DFT results

Crystal, Symmetry, Case, Functional, Remark, Result, observed
Na2CoSnO4, P2/m, "Pb substituting for Sn, 1 in 4", DFT (PBEsol), -, substitution energy 2.43 eV, -
T′-phase lanthanum cuprate, -, -, DFT (r2SCAN), -, unit-cell edge length a 3.991 Å; lattice parameter c 12.62 Å, "a = 3.814, c = 13.15 Å (tetragonal, tetragonal approximation of orthorhombic structure)"
W₅RuIr₄, P4/mmm, "(101) slab, 10.9 Å thin film", DFT (r2SCAN), -, average DOS within approximately ±0.2 eV of the Fermi level 0.727 states/eV per atom, -
orthorhombic perovskite lead zirconate, Pbam, "substitutional P on the O site (site 5 of 5), 1 in every 24 substituted", hybrid DFT (HSE06), doubtful, substitution energy 5.72 eV, -
BaIrNiSi₂, I4̄m2, "substitutional Ag on the Ir site, 1 in every 5 substituted", BEEF-vdW, -, average DOS within approximately ±0.4 eV of the Fermi level 0.551 states/eV per atom, -
LiYbPb, -, "thin (112̄0)-oriented layer, slab thickness of about 10 Å", DFT (r2SCAN), -, calculated bandgap 0.00 eV, -
Si₅GeC₄, Imm2, -, DFT (LDA), -, ΔHf 0.00 eV atom⁻¹, -
Y6AsN2S2, C2/m, -, hybrid DFT (HSE06), -, average DOS within approximately ±0.4 eV of the Fermi level 0.320 states/eV per atom, -